First-principles data

* Ga₄AlBAs₆ (P3m1): r²SCAN+SOC calculated smallest direct gap 0.149 eV
* Ag2GeCdCl6 (R3): DFT-r2SCAN CBM effective mass 0.85 m_e
* SnGeSi (P3̄m1), ε_biax = +4.5% in the (0001) plane: PET-OMAD-S (machine-learned potential) total energy per atom referenced to zero strain 35.34 meV atom⁻¹, mean biaxial stress (tension positive) 4.629 GPa
* V₁₀InGa (C2/m), ε_biax = -2% in the (100) plane: PET-OMAD-S (machine-learned potential) total energy per atom referenced to zero strain 9.092 meV atom⁻¹, mean biaxial stress (tension positive) -5.343 GPa